Calculated properties

Cu3 Ir2 Pt1 in P-6m2
functional: r2SCAN
remark: without LO-TO splitting
ω<sub>max</sub>(Γ): 237 1/cm

In1 Te1 in Fm-3m
functional: HSE06
density of states within about 0.2 eV of the Fermi energy: 0.470 states/eV per atom
mean Fermi velocity ⟨v<sub>F</sub>⟩: 9.645 10⁵ m/s

Ba1 Cl1 O6 Rb1 Sr1 in R3m
functional: GW (G₀W₀@PBE)
calculated direct band gap: 3.206 eV

ordered Ba<sub>0.5</sub>Sr<sub>0.5</sub>SnN<sub>2</sub> in I-4, +1% uniaxial deformation along [110], cell otherwise fixed
functional: HSE06
calculated direct band gap: 2.209 eV

Zr3CuAl3Si2 in P-62m
functional: HSE06
remark: doubtful: it includes the strain energy of another functional's geometry
enthalpy of formation: -0.69 eV atom⁻¹

Al4 As1 In2 P5 in P3m1
functional: HSE06
calculated direct band gap: 2.384 eV

Cd1 Hf1 N2 in R-3m, +0.8% biaxial strain parallel to (0001)
functional: HSE06
calculated direct band gap: 3.307 eV
energy relative to the unstrained structure: 2.209 meV/atom
⟨σ<sub>∥</sub>⟩ (tension positive): 3.687 GPa

Cu3 W1 in Pm-3m
functional: r2SCAN
average volume per atom: 12.9 Å^3/atom

K1 O6 Sc1 Ti2 in Imm2
functional: PBEsol
enthalpy of formation: -3.00 eV atom⁻¹

C2 Li2 Mg1 O6 in R-3m
functional: PBEsol0
calculated bandgap: 5.98 eV

Cl6 Cs2 Cu1 In1 in Fm-3m
functional: PET-OMAD-S (machine-learned potential)
average volume per atom: 25.7 Å^3/atom

alpha-WCl<sub>6</sub>, at a pressure of 2 GPa
functional: revM11
calculated bandgap: 7.42 eV

LiAg3I4 in I-42m
functional: HISS+SOC
calculated direct band gap: 3.203 eV

KO in P-62m
functional: r2SCAN
D<sub>calc</sub>: 2.555 g cm⁻³
⟨d<sub>NN</sub>⟩: 2.081 Å
length of lattice vector a: 7.007 Å
unit-cell edge length c: 5.053 Å
average distance from the K site to its 6 nearest neighbors: 2.714 Å
experimental value: KO (Cmce): density 2.4 g/cm³

Ba1 O6 S1 Se1 in R3, -0.8% biaxial strain parallel to (0001)
functional: rVV10
energy relative to the unstrained structure: 0.305 meV/atom
⟨σ<sub>∥</sub>⟩ (tension positive): -0.293 GPa

Au2 Cs3 I1 in P4/mmm
functional: PBEsol
frequency of the lowest Γ-point optical mode (negative values denote imaginary frequencies): 28.30 1/cm